Simulation summary

r²SCAN+rVV10 gives a neutral vacant Bi site in silver bismuth sulphide (R3̄m, No. 166) (relative to the pure elements, supercell of 28 atoms) (remark: doubtful: it includes the strain energy of another functional's geometry) a formation energy of 2.15 eV.

PET-OMat-S (machine-learned potential) predicts that a neutral interstitial N atom in Ag₅Pb₂O₆ (P3̄1m, No. 162) (relative to the pure elements, supercell of 26 atoms) has a formation energy of 2.54 eV.

PBE gives a neutral H interstitial in WReO6 (P4/mmm) (32-atom cell, from the pure elements) a formation energy of 1.83 eV.

SevenNet-0+D3(BJ) (machine-learned potential) predicts that a neutral In vacancy in wurtzite InAs (P63mc) (36-atom cell, As-rich) has a formation energy of 1.31 eV.

revTPSS gives a neutral native Si interstitial in ordered Si₀.₃Ge₀.₇ (R3m, No. 160) (Si-rich limit, 40-atom supercell) (remark: doubtful: it includes the strain energy of another functional's geometry) a formation energy of 3.03 eV.

PBE gives a neutral O vacancy (site 6 of 6) in Hf3NbO8 (Pmm2) (24-atom cell, from the pure elements) a formation energy of 6.01 eV.

LDA gives a neutral vacant S site in wurtzite cadmium monosulfide (Cd-rich limit, 36-atom supercell) (remark: doubtful: it includes the strain energy of another functional's geometry) a formation energy of 2.38 eV.

PBEsol gives a neutral vacant Mo site in W₂MoSi₆ (C222, No. 21) (relative to the pure elements, supercell of 36 atoms) (remark: doubtful: it includes the strain energy of another functional's geometry) a formation energy of 2.95 eV.